iridium oxide IrO2 (space group P4_2/mnm), osmium diffusion via vacancies, occupying the Ir lattice site, associated with a missing Ir atom
functional: PBEsol on r2SCAN geometries
remark: not checked against measurements
E_b(solute–vacancy), with E_b > 0 for attraction: 0.47 eV

Ru-Al compound RuAl (space group Pm-3m), yttrium diffusion via vacancies, occupying the Al lattice site, associated with a missing Al atom
functional: optB86b-vdW on r2SCAN geometries
remark: not checked against measurements; a structure wasn't relaxed in its final electronic state; the vacancy wasn't relaxed in its final electronic state; in the lowest pair an atom of Ru has filled the Al vacancy and left its own site empty
E_b(solute–vacancy), with E_b > 0 for attraction: 0.53 eV

molybdenum carbide MoC (space group P-6m2), calcium diffusion via vacancies, occupying the Mo lattice site, associated with a missing Mo atom
functional: RPBE on r2SCAN geometries
remark: not checked against measurements; the host rearranges differently round the pair and the lone vacancy
E_b(solute–vacancy), with E_b > 0 for attraction: 1.58 eV

Ni-Al compound Ni2Al3 (space group P-3m1), molybdenum diffusion via vacancies, occupying the Al lattice site, associated with a missing Al atom
functional: PBEsol on r2SCAN geometries
remark: not checked against measurements; a lower resting form in this method isn't counted
E_b(solute–vacancy), with E_b > 0 for attraction: 0.17 eV